The (100) surface of FeB-type HfSi [Pnma] (10.2 Å film) was studied in DFT (PBEsol), where its vacuum work function equals 2.85 eV. Within PW91, a (110) slab of tetragonal AlRu<sub>2</sub>Nb [P4/mmm, #123] (film thickness 4.4 Å) is found to have a vacuum work function of 4.60 eV. Within r²SCAN+rVV10, a (010) slab of orthorhombic Mo<sub>2</sub>Ta<sub>3</sub> [Fmmm, #69] (film thickness 9.2 Å) is found to have a vacuum work function of 4.88 eV. Within DFT-LDA, a (111) slab of Cu3Au-type Ni<sub>3</sub>Pt (film thickness 6.2 Å) is found to have a vacuum work function of 5.31 eV. Measurements on CuO (C2/c) find a work function of 5.34 eV (photoemission). Within r²SCAN+D3(BJ), a (101) slab of tetragonal cupric oxide [P4<sub>2</sub>/mmc, #131] (film thickness 5.0 Å) is found to have a vacuum work function of 5.67 eV. A (0001) slab of β-tin nitride [P6<sub>3</sub>/m, #176] (film thickness 8.7 Å) was studied in vdW-DF, where its vacuum work function equals 5.70 eV. A (110) slab of cubic YAg [Pm-3m, #221] (film thickness 10.1 Å) was studied in DFT (r2SCAN), where its vacuum work function equals 3.34 eV. A (100) slab of monoclinic Al<sub>4</sub>GaN<sub>5</sub> [C2/m, #12] (film thickness 16.8 Å) was studied in DFT-LDA, where its vacuum work function equals 5.32 eV. Within r²SCAN+rVV10, the (001) surface of TiIrSi2 [P21/m] (12.0 Å film) is found to have a vacuum work function of 5.04 eV. As measured, FeB (Pnma) has a work function of 3.6 eV. Within DFT (PBE), a (010) slab of beta-iron monoboride [Pnma, #62] (film thickness 8.8 Å) is found to have a vacuum work function of 4.85 eV. Within DFT (PBEsol), a (001) slab of orthorhombic WTa<sub>2</sub>Si<sub>6</sub> [C222, #21] (film thickness 13.1 Å) is found to have a vacuum work function of 4.07 eV. Within DFT (PBEsol), a (11-20) slab of rhombohedral FeCo [R-3m, #166] (film thickness 6.2 Å) is found to have a vacuum work function of 4.37 eV. A neutral Pt vacancy in a sheet of SnPtSe4 (under -2% of biaxial strain in its plane, 36-atom cell) was studied in DFT-LDA, where its vacuum work function equals 5.66 eV. Within WC, the (100) surface of FeB-type TiSi [Pnma] (12.9 Å film) is found to have a vacuum work function of 2.67 eV. Within DFT (PBE), the (11-20) surface of InAlAsSb [R3m] (5.9 Å film) is found to have a vacuum work function of 4.19 eV. Experimentally, In (tetragonal, I4/mmm) has a work function of 4.12 eV. Within PBE+rVV10L, the (001) surface of In [I4/mmm] (6.9 Å film) is found to have a vacuum work function of 4.11 eV. A (11-20) slab of hexagonal Nb<sub>2</sub>TaN<sub>3</sub> [P-6m2, #187] (film thickness 4.4 Å) was studied in DFT (PBEsol), where its vacuum work function equals 4.00 eV. Within DFT (r2SCAN), a (100) thin film of WTa (~11 Å thick, outermost Ta replaced by Nb) is found to have a vacuum work function of 3.87 eV. A 2D sheet of monoclinic CuClBr [Cm, #8] (thickness of 3 layers) was studied in DFT-LDA (remark: doubtful), where its vacuum work function equals 6.49 eV. Within DFT (PBEsol), a (11-20) slab of trigonal VSiC<sub>2</sub> [P3m1, #156] (film thickness 7.8 Å) is found to have a vacuum work function of 4.43 eV. Within DFT (PBE), a (001) slab of monoclinic RhRu<sub>2</sub> [C2/c, #15] (film thickness 8.5 Å) is found to have a vacuum work function of 5.21 eV. Within optB88-vdW, the (10-10) surface of HfRe2 [P63/mmc] (13.6 Å film) is found to have a vacuum work function of 4.31 eV. A (11-20) slab of trigonal MoTiC [P3m1, #156] (film thickness 7.5 Å) was studied in DFT (PBEsol), where its vacuum work function equals 3.60 eV. Within DFT (r2SCAN), a (001) slab of B20 osmium monosilicide (film thickness 9.5 Å) is found to have a vacuum work function of 4.93 eV.